Calculated properties

We ran PBEsol on the Σ9 (221) symmetric tilt grain boundary about the [11̄0] axis in CsCl-type RuAl with Ni in place of Ru (solute coverage 1.25 atoms/nm²) (remark: not checked against measurements; the solute's site lies off the boundary plane) and found that its segregation energy from the same sort of site in bulk RuAl (negative if bound) at the most stable site is -0.04 eV.